crystal; system; functional; remark; result
amorphous SiO2 surface with an OH density of 4.1 nm⁻²; "reaction [C7H5O2]* + HfCl4 → Cl* + [C7H5O2]HfCl3 at a full inhibitor layer of benzoic acid (bound by PhCOOH + OH* → C7H5O2* + H2O; 3.4 per nm²), at a gas pressure of 10 Pa, in a 1.45 nm² simulation cell"; transition-state theory on r²SCAN+rVV10; "not checked against measurements; an unconfirmed saddle; one patch of a glass that a learned potential made; the slab has a lower form; with estimated vibrations"; "Arrhenius activation energy at 250 °C, relative to the adsorbed state 1.35 eV; log10 A (s⁻¹), reaction from the adsorbed state, 250 °C 13.1; decadic logarithm of the rate coefficient in s⁻¹ for reaction out of the adsorbed state at 250 °C 0.1; log10 of the reverse rate constant in s⁻¹ at 250 °C 5.9; log10 of the reactive sticking probability at 250 °C -8.0"
amorphous Al2O3 with 7.2 OH per nm²; "reaction [C6H6N]* + InMe3 → Me* + [C6H6N]InMe2 (InMe3 = trimethylindium) at a full inhibitor layer of aniline (bound by aniline + OH* → C6H6N* + H2O; 4.5 per nm²), 1.11 nm² cell"; ωB97M-V//r²SCAN+rVV10; "not checked against measurements; one patch of a glass that a learned potential made; the slab has a lower form"; "transition-state energy relative to the separated reactants 1.31 eV; activation barrier from the adsorbed state 1.86 eV; ΔE, separated reactants → adsorbed products 1.15 eV; overall energy change of reaction from isolated reactants to isolated products 2.22 eV"
amorphous HfO2 surface with an OH density of 6.7 nm⁻²; "reaction O-[C3H9Si]* + HfCpCl3 → O-Hf(C5H5)Cl2* + [C3H9Si]Cl (HfCpCl3 = trichloro(cyclopentadienyl)hafnium) at a full inhibitor layer of (dimethylamino)trimethylsilane (bound by SiMe3(NMe2) + H* → SiC3H9* + C2H7N; 2.5 per nm²), 1.19 nm² periodic slab model"; rev-vdW-DF2//r²SCAN+rVV10; "not checked against measurements; one patch of a glass that a learned potential made"; "transition-state energy relative to the separated reactants 1.80 eV; activation barrier from the adsorbed state 2.44 eV; ΔE, separated reactants → adsorbed products -0.29 eV; overall energy change of reaction from isolated reactants to isolated products 0.16 eV"
clean ruthenium (0001) surface; reaction Ir(acac)3 → Ir(acac)2* + acac* (Ir(acac)3 = tris(acetylacetonato)iridium), 1.57 nm² periodic slab model; rev-vdW-DF2//r²SCAN+rVV10; not checked against measurements; reaction energy to the adsorbed products relative to the separated reactants (annealed surface) -3.42 eV
clean copper (111) surface; "reaction Ta(NtBu)(NMe2)3 → C10H26N4Ta* + H* (by C-H scission; Ta(NtBu)(NMe2)3 = (tert-butylimido)tris(dimethylamido)tantalum) at a full inhibitor layer of butanethiol (bound by BuSH → C4H9S* + ½ H2; 6.1 per nm²), less one molecule per cell,, at a gas pressure of 10 Pa, in a 1.48 nm² simulation cell"; transition-state theory on r²SCAN+rVV10; "not checked against measurements; a product has no bond to the surface, and might desorb; a surface atom is drawn up, over an unknown barrier; an unconfirmed saddle; its electronic state is in doubt; with estimated vibrations"; log10 of the reverse rate constant in s⁻¹ at 250 °C 1.3
amorphous Si3N4 with surface densities of 4.3 NH2 and 4.3 NH per nm²; "reaction N-[C6H12BO2]* + HfCl4 → N-HfCl3* + [C6H12BO2]Cl at a full inhibitor layer of pinacolborane (bound by HBpin + H* → BC6H12O2* + H2; 1.7 per nm²), 1.16 nm² periodic slab model"; optB88-vdW//r²SCAN+rVV10; "not checked against measurements; its edge-sharing tetrahedra may be unusually reactive; one patch of a glass that a learned potential made; the slab has a lower form"; "ΔE, separated reactants → adsorbed products -1.21 eV; overall energy change of reaction from isolated reactants to isolated products 0.03 eV"
TiN (100), bare; "reaction Ru(tmm)(CO)3 → Ru(tmm)(CO)2* + CO* (Ru(tmm)(CO)3 = tricarbonyl(trimethylenemethane)ruthenium) at a full inhibitor layer of pentanenitrile (bound by BuCN → C5H8N* + ½ H2; 2.8 per nm²), at a gas pressure of 10 Pa, in a 1.78 nm² simulation cell"; transition-state theory on rev-vdW-DF2//r²SCAN+rVV10; "not checked against measurements; from a constrained structure, not a true saddle; its electronic state is in doubt; the product can fall back, so it assumes a further step that takes 1 s; with estimated vibrations"; "log10 of the net turnover frequency in s⁻¹ at 150 °C, neglecting competing reactions -13.4; log10 of the net turnover frequency in s⁻¹ at 250 °C, neglecting competing reactions -13.4; log10 of the net turnover frequency in s⁻¹ at 350 °C, neglecting competing reactions -13.4"
bare W(110); "reaction Hf(NMe2)4 → C8H23HfN4* + H* (by C-H scission; Hf(NMe2)4 = tetrakis(dimethylamido)hafnium) at a full inhibitor layer of (3-aminopropyl)triethoxysilane (bound by APTES → SiC7H18NO2* + C2H5O*; 1.3 per nm²), 1.48 nm² cell"; rev-vdW-DF2//r²SCAN+rVV10; "not checked against measurements; its electronic state is in doubt; the reference layer relaxed to a lower form"; activation barrier from the adsorbed state 1.94 eV
OH/H-terminated Si0.5Ge0.5(100) (Si-OH and Ge-H on every dimer, alternating from side to side along the row); inhibitor layer of (dimethylamino)trimethylsilane (bound by SiMe3(NMe2) + H* → SiC3H9* + C2H7N), 1.22 nm² supercell, coverage of 0.8 molecules/nm²; r²SCAN+rVV10; -; "A_vdW/A_surface, with A_vdW the area covered by the molecules' van der Waals spheres 0.24; largest pinhole diameter 8.6 angstrom; average layer height above the surface, taken at the molecules' uppermost atoms 3.7 angstrom"
dimerized Si(100)-(2×1) surface saturated with one Cl atom per dimer atom; Si3H8 adsorbed, 1.18 nm² periodic slab model; r²SCAN+rVV10; not checked against measurements; energy of molecular adsorption, with negative values meaning bound -0.31 eV
clean molybdenum (110) surface; full inhibitor layer of benzenethiol (bound by PhSH → C6H5S* + ½ H2), 1.54 nm² supercell, coverage of 2.0 molecules/nm²; RPBE//r²SCAN+rVV10; r2SCAN+rVV10 missed its lab check on layers' densities and losses; mean ΔEr per molecule -2.49 eV
amorphous WO3 with 4.1 OH per nm² (a model of tungsten's native oxide); "MoCl5 adsorbed on a full inhibitor layer of 3-hexyne (bound by hexyne + H* → C6H11*; 2.7 per nm²), less one molecule per cell,, 1.46 nm² cell"; transition-state theory on r²SCAN+rVV10; "not checked against measurements; one patch of a glass that a learned potential made; with estimated vibrations"; "Arrhenius activation energy Ea,des for desorption of the intact molecule, T = 400 °C 0.85 eV; log10 of the pre-exponential factor for molecular desorption in s⁻¹ at 400 °C 18.1; 250 °C rate constant for desorption as the intact molecule, as log10(k/s⁻¹) 9.9; 400 °C rate constant for desorption as the intact molecule, as log10(k/s⁻¹) 11.8; 550 °C rate constant for desorption as the intact molecule, as log10(k/s⁻¹) 12.9"